DFT results

According to DFT-r2SCAN, an O atom (bonded to 3 In and 1 Zn at 2.07 to 2.24 Å) in a-InGaZnO$_{4}$ model prepared by cooling at 270 K/ps (sample 6, generated by quenching, no defect introduced) (remark: such values missed their lab check; a learned potential made the glass) has a ¹⁷O NMR quadrupolar coupling parameter C_Q of -3.19 MHz and an electric field gradient asymmetry parameter of 0.41.